amorphous Ga-Zn mixed oxide with a molar Ga-to-Zn ratio of 2:1, Ga atom (bonded to 5 O at 1.87 to 2.08 Å), defect-free, melt-quenched sample 5 by r2SCAN with semicore states (remark: such values missed their lab check; a learned potential made the glass) → gallium-71 quadrupolar coupling C_Q -21.4 MHz
amorphous Ga-Zn mixed oxide with a molar Ga-to-Zn ratio of 5:1, Ga atom (bonded to 4 O at 1.81 to 1.85 Å), defect-free, melt-quenched sample 5 by r2SCAN with semicore states (remark: such values missed their lab check; a learned potential made the glass) → gallium-71 quadrupolar coupling C_Q 14.8 MHz
amorphous Ga-Zn mixed oxide with a molar Ga-to-Zn ratio of 1:1, Ga atom (bonded to 4 O at 1.81 to 1.91 Å), defect-free, melt-quenched sample 5 by LAK on r2SCAN geometries (remark: such values missed their lab check; a learned potential made the glass) → gallium-71 quadrupolar coupling C_Q -17.4 MHz
amorphous In-Ga mixed oxide with a molar In-to-Ga ratio of 1:5, Ga atom (bonded to 4 O; 3.39 Å from the defect) at an O vacancy holding one H (charge +1; as H on metal; the missing O was bonded to 1 In and 2 Ga; nearest metals Ga at 2.0 Å, In at 2.1 Å, Ga at 3.0 Å, Ga at 3.1 Å and Ga at 3.6 Å) by LAK on r2SCAN geometries (remark: such values missed their lab check; a learned potential made the glass) → gallium-71 quadrupolar coupling C_Q 22.2 MHz